When ordered CsGeI1.5Br1.5 in R3m is calculated with r2SCAN+rVV10, the density is 4.42 g/cm³, the energy above competing phases is 11 meV/atom and the cohesive energy is 2.92 eV/atom.